* Ca2PtO4 (space group Cmmm): HSE06 ΔE_f -2.05 eV/atom
* orthorhombic AgCdAlTe₃ (space group C222₁): HSE06 computed smallest direct gap 1.87 eV